Calculated properties

| Crystal | Symmetry | Case | Method | Remark | Enthalpy relative to the rock-salt phase [meV/atom] |
|---|---|---|---|---|---|
| indium(III) antimonide | P63/mmc, hexagonal | under 1 GPa pressure | HSE06 | doubtful: it includes the strain energy of another functional's geometry | 27.63 |